Q: What does rev-vdW-DF2 give for Ge2SbScSe5 (No. 156)?
A: The enthalpy of formation is -0.7 eV atom⁻¹.

Q: What does PBEsol give for SiS2 (silicon(IV) sulfide) (No. 180)?
A: The lowest optical phonon frequency at Γ (imaginary shown as negative) is -59.45 1/cm.